Calculated properties

Crystal & Symmetry & Theory & Result \\
\hline
Ti6Mn7H2 & C2/m & DFT-r2SCAN & formation energy -0.17 eV per atom \\
GdNiIr4 & Pmmm & DFT-r2SCAN & volume 16.6 Å³ per atom \\
LaBiOSe2 & P-3m1 & r2SCAN+rVV10 & volume 25.1 Å³ per atom \\
KN3 & R-3m & DFT-r2SCAN & calculated band gap 4.67 eV \\
CrNiP & P-62m & DFT-r2SCAN & formation energy -0.59 eV per atom \\
NaFe2TiO6 & C2 & DFT-r2SCAN & density 3.64 g/cm³; cohesive energy 5.25 eV/atom \\
NaSc2VSe4 & P2/m & r2SCAN+rVV10 & formation energy -1.59 eV per atom \\
ZnTh2TiP2N8 & C2 & DFT-PBEsol & density 7.45 g/cm³ \\